First-principles data

GFN1-xTB (tight binding) run on rhombohedral SnGeSi14 in R3 finished: shear modulus (Hill average) = 42.22 GPa, Young's modulus (Hill average) = 107.4 GPa, elastic constant C11 = 129.8 GPa, elastic constant C12 = 48.26 GPa, elastic constant C13 = 53.21 GPa, elastic constant C33 = 136.7 GPa
MACE-MPA-0 (machine-learned potential) run on gamma′-AlNi3 in Pm-3m finished: shear modulus (Hill average) = 75.22 GPa, Young's modulus (Hill average) = 195.2 GPa, energy of mixing from Ni and Al in the Fm-3m structure = -426.2 meV/atom, Poisson's ratio (Hill average) = 0.297, longitudinal speed of sound in a polycrystal = 5.910 km/s, transverse speed of sound in a polycrystal = 3.174 km/s; vs expt.: shear modulus 77 GPa (γ', polycrystalline average), Young's modulus 201 GPa (γ', polycrystalline average), Poisson's ratio 0.305 (polycrystal, 298 K)
DFT-PBEsol run on tetragonal magnesium antimonate (MgSb2O6) in P42/mnm finished: shear modulus (Hill average) = 96.25 GPa, Young's modulus (Hill average) = 243.7 GPa, elastic constant C11 = 229.6 GPa, elastic constant C12 = 144.8 GPa, elastic constant C13 = 113.0 GPa, elastic constant C33 = 378.9 GPa
MACE-MPA-0 (machine-learned potential) run on monoclinic Mg2GeSnN4 in Pc finished: shear modulus (Hill average) = 63.28 GPa, Young's modulus (Hill average) = 163.7 GPa, highest zone-centre vibration of the computed cell = 649.4 cm⁻¹